Computed values

Compound; System; Functional; Remark; Result
stepped H-terminated 4H-SiC(0001) surface with bilayer-high steps; reaction H* + H* → H2(g) (recombinative desorption) at an atom of a step's edge and a top atom bonded to it (C-H and Si-H), 2.62 nm² supercell; ωB97M-V//r2SCAN+rVV10; r2SCAN+rVV10 missed its lab check on barriers; "Ea 3.65 eV; reverse barrier from the adsorbed products 0.68 eV"
amorphous Al2O3; reaction Al-O + H2S → Al-SH + H-O of one molecule with one Al-O bond, at one 1.82 Å bond picked as typical, with the attacked Al bonded to 5 O, and the leaving O to 3 Al at angles of 118° and 132° to the bond; rev-vdW-DF2 on r2SCAN+rVV10 geometries; "barely checked against measurements; a learned potential made the glass; other bonds change too; probably about 0.2 eV too low, to judge by coupled cluster on molecules; the search is unsure in glasses with a metal; the attacked bond doesn't fully break"; activation energy relative to the molecule's lowest-energy state next to the bond 0.19 eV
amorphous SiO2 with 4.1 OH per nm²; "reaction C4H12NSi* + H2O → C4H13NOSi + H* at a full inhibitor layer of bis(dimethylamino)dimethylsilane (bound by SiMe2(NMe2)2 + H* → SiC4H12N* + C2H7N; 2.1 per nm²), 1.45 nm² cell"; ωB97M-V//r2SCAN+rVV10; "r2SCAN+rVV10 missed its lab check on layers' densities and losses; one patch of a glass that a learned potential made; the slab has a lower form"; "activation barrier relative to the adsorbed state 1.53 eV; ΔE‡ relative to the separated reactants 0.96 eV; energy change of reaction from isolated reactants to adsorbed products -0.03 eV; ΔE_rxn (separated reactants → separated products) 0.66 eV; desorption energy E_des of the gas-phase product 0.69 eV"
(100)-oriented Si₀.₅Ge₀.₅ with a 2×1 surface whose dimer atoms each carry one Cl; etch step (*Ge)(*Si)(*SiCl)GeCl + HCl(g) → (*Ge)(*SiCl)GeCl2 + *SiH (HCl breaking the Ge-Si back bond), at the Ge that starts bonded to Cl at 2.16, Si at 2.41, Si at 2.47 and Ge at 2.44 Å, whose 2.41 Å bond breaks, 1.22 nm² cell; HSE06-D3(BJ)//r2SCAN+rVV10; "r2SCAN+rVV10 missed its lab check on barriers; a higher saddle may lie on the way; a lower path may exist; one random arrangement of the alloy; other bonds change too"; "Ea (from the adsorbed state) 1.99 eV; saddle-point energy relative to the separated-reactant asymptote 1.82 eV; Ea,overall (largest value of later-state energy minus earlier-state energy) 1.99 eV"